First-principles data

CCSD(T)//ωB97X-D3(BJ) run on gas-phase dissociative electron attachment e⁻ + ZnMe(SiCl3) → ZnMe + SiCl3⁻ (remark: not checked against measurements) finished: thermodynamic energy threshold E_thr at 0 K = 0.28 eV
B2GP-PLYP-D3(BJ)//ωB97X-D3(BJ) run on gas-phase dissociative ionization e⁻ + MnCp(CO)2(PF3) → MnCp(CO)(PF3) + CO⁺ + 2 e⁻ (remark: not checked against measurements; the double hybrid and the other functionals disagree; a ground state's spin is unsure; spin-contaminated) finished: thermodynamic energy threshold E_thr at 0 K = 17.45 eV
PBE0-D3(BJ)//ωB97X-D3(BJ) run on gas-phase dissociative ionization e⁻ + CrCpF → CrF⁺ + Cp + 2 e⁻ (remark: not checked against measurements) finished: thermodynamic energy threshold E_thr at 0 K = 11.24 eV
PBE0-D3(BJ)//ωB97X-D3(BJ) run on gas-phase DI process e⁻ + YCl2(NiPr2) → 2e⁻ + YCl2⁺ + NiPr2 (remark: not checked against measurements) finished: thermodynamic energy threshold E_thr at 0 K = 10.38 eV
ωB97M-V//ωB97X-D3(BJ) run on gas-phase dissociative electron attachment e⁻ + Sc(tBu)Cl2 → Sc(tBu)Cl⁻ (rearranged) + Cl (remark: not checked against measurements) finished: thermodynamic energy threshold E_thr at 0 K = 4.45 eV
ωB97M-V//ωB97X-D3(BJ) run on gas-phase dissociative electron attachment e⁻ + Ti(NCO)(NMe2)3 → Ti(NCO)(NMe2)2 + NMe2⁻ (remark: not checked against measurements) finished: thermodynamic energy threshold E_thr at 0 K = 2.77 eV
PBE0-D3(BJ)//ωB97X-D3(BJ) run on gas-phase DI process e⁻ + W(PF3)4 → 2e⁻ + W(PF3)3⁺ + PF3 (remark: not checked against measurements) finished: thermodynamic energy threshold E_thr at 0 K = 10.04 eV
B2GP-PLYP-D3(BJ)//ωB97X-D3(BJ) run on gas-phase ion-pair formation e⁻ + Hdmae → NMe2⁺ (rearranged) + CH2CH2OH⁻ + e⁻, parent molecule: 2-dimethylaminoethanol (remark: not checked against measurements) finished: thermodynamic energy threshold E_thr at 0 K = 8.48 eV
B2GP-PLYP-D3(BJ)//ωB97X-D3(BJ) run on gas-phase dissociative ionization e⁻ + Mg(EtCp)(OH) → Mg(OH) + EtCp⁺ + 2 e⁻ (remark: not checked against measurements; a ground state's spin is unsure) finished: thermodynamic energy threshold E_thr at 0 K = 11.26 eV
r2SCAN-D4//ωB97X-D3(BJ) run on gas-phase DEA channel AsCl2(NiPr2) + e⁻ → AsCl2 + NiPr2⁻ (remark: not checked against measurements) finished: thermodynamic energy threshold E_thr at 0 K = 1.63 eV
PBE0-D3(BJ)//ωB97X-D3(BJ) run on LaCl2(thf)⁺ + Cl⁻ ion-pair channel in electron collisions with gas-phase LaCl3(thf), thf: tetrahydrofuran (remark: not checked against measurements) finished: thermodynamic energy threshold E_thr at 0 K = 6.90 eV
B2GP-PLYP-D3(BJ)//ωB97X-D3(BJ) run on gas-phase dissociative ionization e⁻ + Pt(CO)2(PMe3) → Pt(CO)2 + PMe3⁺ + 2 e⁻ (remark: not checked against measurements) finished: thermodynamic energy threshold E_thr at 0 K = 9.24 eV